Simulation summary

At the HSE06 on r2SCAN geometries level, a Ga atom (bonded to 4 O; 3.30 Å from the defect) at an O vacancy holding one H (charge -1; as H on metal; the missing O was bonded to 2 In and 1 Zn; nearest metals Zn at 1.8 Å, In at 2.3 Å, In at 2.3 Å, Ga at 3.2 Å and Ga at 3.7 Å) in amorphous InGaZnO4 of low density (4.75 g/cm³) (remark: such values missed their lab check; a learned potential made the glass; metals trap two of the electrons, and in HSE06 such forms are almost never as stable as charge +1) shows a ⁷¹Ga quadrupole coupling C_Q (eQV_zz/h) of 27.5 MHz. At the r²SCAN level, a Ga atom (bonded to 4 O at 1.80 to 1.92 Å) in amorphous oxide with a metal composition of In:Ga:Zn = 1:3:2 (quenched structure 2, no defects) (remark: such values missed their lab check; a learned potential made the glass) shows a ⁷¹Ga quadrupole coupling C_Q (eQV_zz/h) of -19.6 MHz and an asymmetry parameter of the nuclear quadrupole interaction of 0.56. According to r²SCAN, a Ga atom (bonded to 4 O at 1.83 to 1.97 Å) in indium gallium oxide (amorphous, 1 In per 5 Ga) (quenched structure 2, no defects) (remark: such values missed their lab check; a learned potential made the glass) has a ⁷¹Ga quadrupole coupling C_Q (eQV_zz/h) of 18.4 MHz and an asymmetry parameter of the nuclear quadrupole interaction of 0.79. At the LAK on r2SCAN geometries level, a Ga atom (bonded to 4 O at 1.81 to 1.91 Å) in amorphous oxide with a metal composition of In:Ga:Zn = 3:1:1 (quenched structure 2, no defects) (remark: such values missed their lab check; a learned potential made the glass) shows a ⁷¹Ga quadrupole coupling C_Q (eQV_zz/h) of -14.6 MHz. According to HSE06 on r2SCAN geometries, a Ga atom (bonded to 4 O; 3.68 Å from the defect) at an O vacancy (charge +2; the missing O was bonded to 2 In and 1 Ga; nearest metals In at 2.3 Å, In at 2.3 Å, Ga at 2.4 Å, Zn at 2.6 Å and Zn at 3.4 Å) in amorphous oxide with a metal composition of In:Ga:Zn = 4:2:3 (remark: such values missed their lab check; a learned potential made the glass) has a ⁷¹Ga quadrupole coupling C_Q (eQV_zz/h) of 13.6 MHz. At the LAK on r2SCAN geometries level, a Ga atom (bonded to 5 O; 2.86 Å from the defect) at interstitial H (charge -1; as H on metal; nearest metals Ga at 1.6 Å, Ga at 2.8 Å, Ga at 2.9 Å, Ga at 3.0 Å and Ga at 3.2 Å) in amorphous Ga2O3 (remark: such values missed their lab check; a learned potential made the glass; usually not the lowest form at this charge) shows a ⁷¹Ga quadrupole coupling C_Q (eQV_zz/h) of -11.4 MHz. According to r²SCAN, a Ga atom (bonded to 4 O; 3.43 Å from the defect) at interstitial H (charge +1; as a hydroxyl; nearest metals Ga at 2.5 Å, Ga at 2.5 Å, Ga at 2.7 Å, Ga at 2.7 Å and Ga at 2.8 Å) in amorphous oxide with a metal composition of In:Ga:Zn = 1:4:1 (remark: such values missed their lab check; a learned potential made the glass) has a ⁷¹Ga quadrupole coupling C_Q (eQV_zz/h) of 16.8 MHz and an asymmetry parameter of the nuclear quadrupole interaction of 0.24. According to r²SCAN, a Ga atom (bonded to 4 O; 3.16 Å from the defect) at interstitial H (charge +1; as a hydroxyl; nearest metals Zn at 2.4 Å, In at 2.5 Å, In at 2.7 Å, Ga at 3.0 Å and In at 3.0 Å) in amorphous oxide with a metal composition of In:Ga:Zn = 3:1:2 (remark: such values missed their lab check; a learned potential made the glass) has a ⁷¹Ga quadrupole coupling C_Q (eQV_zz/h) of -16.0 MHz and an asymmetry parameter of the nuclear quadrupole interaction of 0.42. According to LAK on r2SCAN geometries, a Ga atom (bonded to 5 O; 3.76 Å from the defect) at interstitial H (charge +1; as a hydroxyl; nearest metals Ga at 2.3 Å, Ga at 2.5 Å, Ga at 2.5 Å, In at 2.6 Å and Zn at 3.0 Å) in amorphous In-Ga-Zn oxide (In:Ga:Zn = 2:2:1) (remark: such values missed their lab check; a learned potential made the glass) has a ⁷¹Ga quadrupole coupling C_Q (eQV_zz/h) of -13.7 MHz. According to LAK on r2SCAN geometries, a Ga atom (bonded to 5 O; 2.46 Å from the defect) at interstitial H (charge -1; as a hydroxyl; nearest metals Ga at 2.3 Å, Ga at 2.4 Å, Ga at 2.5 Å, In at 2.5 Å and In at 2.8 Å) in amorphous oxide with a metal composition of In:Ga:Zn = 2:3:1 (remark: such values missed their lab check; a learned potential made the glass; it may ionize in a larger cell; metals trap two of the electrons, and in HSE06 such forms are almost never as stable as charge +1) has a ⁷¹Ga quadrupole coupling C_Q (eQV_zz/h) of 17.7 MHz. At the r²SCAN level, a Ga atom (bonded to 4 O; 3.55 Å from the defect) at an O vacancy holding two H (charge +2; as one H on metal and a hydroxyl; the missing O was bonded to 2 Ga and 1 Zn; nearest metals Ga at 1.8 Å, Ga at 1.9 Å, Zn at 2.1 Å, Ga at 2.5 Å and Ga at 3.7 Å) in amorphous In-Ga-Zn oxide (In:Ga:Zn = 2:1:1) (remark: such values missed their lab check; a learned potential made the glass) shows a ⁷¹Ga quadrupole coupling C_Q (eQV_zz/h) of 17.6 MHz and an asymmetry parameter of the nuclear quadrupole interaction of 0.53. According to r²SCAN, a Ga atom (bonded to 4 O; 3.25 Å from the defect) at interstitial H (charge -1; as a hydroxyl; nearest metals Zn at 2.6 Å, Zn at 2.6 Å, Zn at 2.6 Å, Zn at 2.7 Å and Zn at 2.7 Å) in gallium zinc oxide (amorphous, 2 Ga per 1 Zn) (remark: such values missed their lab check; a learned potential made the glass; metals trap two of the electrons, and in HSE06 such forms are almost never as stable as charge +1; includes a lasting rearrangement of the glass) has a ⁷¹Ga quadrupole coupling C_Q (eQV_zz/h) of 15.8 MHz and an asymmetry parameter of the nuclear quadrupole interaction of 0.28.